First-principles data

Ni2CuIn [Fm-3m, no. 225]
functional: DFT (PBEsol)
DOS within ~0.2 eV of EF: 0.596 states/eV per atom
mean Fermi velocity ⟨vF⟩: 5.062 10⁵ m/s
free-carrier plasma energy averaged over all directions: 6.139 eV
direction-averaged resistivity scaling figure of merit (ρ0λ): 7.479 10⁻¹⁶ Ω m²
energy difference ΔE with respect to the I4/mmm phase: 23.59 meV/atom

Ni2In3 [P-3m1, no. 164], -0.8% uniaxial strain along [11-20]
functional: DFT-LDA
DOS within ~0.2 eV of EF: 0.325 states/eV per atom
E_strained − E_unstrained: 0.340 meV/atom
applied uniaxial stress (σ > 0 for tension): -0.987 GPa

CsCl-type MnRh
functional: SCAN+rVV10
DOS within ~0.2 eV of EF: 0.774 states/eV per atom
mean Fermi velocity ⟨vF⟩: 4.204 10⁵ m/s
spin polarization ratio near the Fermi energy: 73.09 %
largest on-site spin moment: 3.689 μB
expt.: MnRh (tetragonal CuAu (L1_0) type, P4/mmm): ordered moment 2.3 μB (for Mn, 77 K, neutron diffraction)

CoPt8 [I4/mmm], at 5 GPa
functional: HSE06 hybrid DFT
DOS within ~0.2 eV of EF: 0.597 states/eV per atom
spin polarization ratio near the Fermi energy: -0.15 %
largest on-site spin moment: 2.505 μB

ordered TaVW0.5Mo0.5 [P4mm, no. 99]
functional: DFT (PBEsol)
DOS within ~0.2 eV of EF: 1.049 states/eV per atom
Hill shear modulus: 42.60 GPa
E_VRH: 120.3 GPa
C11: 342.7 GPa
C12: 168.0 GPa
C13: 173.1 GPa

HfMo2N [Cmmm]
functional: DFT (PBEsol)
DOS within ~0.2 eV of EF: 0.785 states/eV per atom
mean Fermi velocity ⟨vF⟩: 3.561 10⁵ m/s
free-carrier plasma energy averaged over all directions: 5.221 eV
direction-averaged resistivity scaling figure of merit (ρ0λ): 8.504 10⁻¹⁶ Ω m²

Zr2Nb2VN5 [P3m1, no. 156], on the lattice of Ta2Nb2VN5
functional: rSCAN
DOS within ~0.2 eV of EF: 0.324 states/eV per atom

WPd2Ag [P4/mmm, no. 123], +0.75% biaxial strain in the (001) plane
functional: DFT (PBEsol)
DOS within ~0.2 eV of EF: 0.447 states/eV per atom
mean Fermi velocity ⟨vF⟩: 5.674 10⁵ m/s
E_strained − E_unstrained: 1.586 meV/atom
mean in-plane stress (negative in compression): 2.335 GPa

NiSbSe [Pmn21, no. 31], on the lattice of CuSbSe
functional: rev-vdW-DF2
DOS within ~0.2 eV of EF: 0.650 states/eV per atom

AgRhSe2 [R-3m, no. 166]
functional: TM
DOS within ~0.2 eV of EF: 0.238 states/eV per atom
mean Fermi velocity ⟨vF⟩: 2.824 10⁵ m/s

MoRh2Al [P4/mmm]
functional: OFR2
DOS within ~0.2 eV of EF: 0.370 states/eV per atom
mean Fermi velocity ⟨vF⟩: 5.317 10⁵ m/s

Ta2IrPtCu2Al2 [P-4m2, no. 115], on the lattice of Zr2IrPtCu2Al2
functional: r2SCAN meta-GGA
DOS within ~0.2 eV of EF: 0.386 states/eV per atom

TaPt [P4/nmm, no. 129]
functional: r2SCAN+D3(BJ)
DOS within ~0.2 eV of EF: 0.422 states/eV per atom
mean Fermi velocity ⟨vF⟩: 6.049 10⁵ m/s

Mg4ZnSn [P4/mmm]
functional: r2SCAN+SOC
DOS within ~0.2 eV of EF: 0.328 states/eV per atom

FeSi2 [P4/mmm]
functional: DFT-LDA
DOS within ~0.2 eV of EF: 0.383 states/eV per atom
mean Fermi velocity ⟨vF⟩: 2.456 10⁵ m/s

Zr2NbRh [P4/mmm, no. 123]
functional: r2SCAN meta-GGA
DOS within ~0.2 eV of EF: 0.960 states/eV per atom
mean Fermi velocity ⟨vF⟩: 3.634 10⁵ m/s
free-carrier plasma energy averaged over all directions: 4.964 eV
Drude ħω_p (ab-plane component): 5.443 eV
c-axis unscreened plasma energy: 3.830 eV
direction-averaged resistivity scaling figure of merit (ρ0λ): 9.284 10⁻¹⁶ Ω m²

ordered Hf0.5Ti0.5Ge2 [Amm2, no. 38], -2.4% biaxial strain in the (001) plane
functional: HISS+SOC
DOS within ~0.2 eV of EF: 0.220 states/eV per atom
E_strained − E_unstrained: 18.50 meV/atom
mean in-plane stress (negative in compression): -7.724 GPa

RhIr2Mg3 [P4/mmm, no. 123], on the lattice of RhNi2Mg3
functional: rVV10
DOS within ~0.2 eV of EF: 0.763 states/eV per atom

W2Ru5Al [Amm2, no. 38]
functional: SOGGA
DOS within ~0.2 eV of EF: 0.816 states/eV per atom

TiPt2Ni [P4/mmm]
functional: r2SCAN meta-GGA
DOS within ~0.2 eV of EF: 0.274 states/eV per atom
mean Fermi velocity ⟨vF⟩: 2.966 10⁵ m/s

TiNi2Ga [P4/mmm, no. 123]
functional: r2SCAN meta-GGA
DOS within ~0.2 eV of EF: 0.743 states/eV per atom
mean Fermi velocity ⟨vF⟩: 2.923 10⁵ m/s
free-carrier plasma energy averaged over all directions: 4.112 eV
Drude ħω_p (ab-plane component): 4.293 eV
c-axis unscreened plasma energy: 3.725 eV
direction-averaged resistivity scaling figure of merit (ρ0λ): 10.68 10⁻¹⁶ Ω m²

ordered Sn0.25Si0.75 [P-6m2, no. 187], +1% uniaxial strain along [0001]
functional: r2SCAN+rVV10
DOS within ~0.2 eV of EF: 0.101 states/eV per atom

VWS3Se [P3m1, no. 156]
functional: DFT-LDA
DOS within ~0.2 eV of EF: 0.498 states/eV per atom
spin polarization ratio near the Fermi energy: -5.07 %
largest on-site spin moment: 0.248 μB

cubic perovskite BaMoO3 [Pm-3m]
functional: LAK
DOS within ~0.2 eV of EF: 0.419 states/eV per atom